Compound	Case	Theory	Remark	¹⁷O NMR quadrupolar coupling parameter C_Q [MHz]
low-density a-InGaZnO4 (ρ = 5.53 g/cm³)	O atom (bonded to 1 Ga and 3 Zn; 2.91 Å from the defect) at an O vacancy holding one H (charge +1; as H on metal; the missing O was bonded to 1 In and 2 Zn; nearest metals Zn at 1.5 Å, Zn at 1.6 Å, In at 2.5 Å, Ga at 2.9 Å and Zn at 3.4 Å)	LAK on r²SCAN geometries	such values missed their lab check; a learned potential made the glass	1.45
gallium zinc oxide (amorphous, 1 Ga per 5 Zn)	O atom (bonded to 4 Zn at 1.91 to 2.05 Å), defect-free, quenched sample 1	HSE06 on r²SCAN geometries	such values missed their lab check; a learned potential made the glass	1.92
amorphous In-Zn oxide (In:Zn = 5:1)	O atom (bonded to 4 In at 2.17 to 2.29 Å), defect-free, quenched sample 2	r²SCAN with semicore states	such values missed their lab check; a learned potential made the glass	2.70
indium zinc oxide (amorphous, 1 In per 3 Zn)	O atom (bonded to 2 In and 2 Zn at 1.98 to 2.29 Å), defect-free, quenched sample 1	HSE06 on r²SCAN geometries	such values missed their lab check; a learned potential made the glass	3.33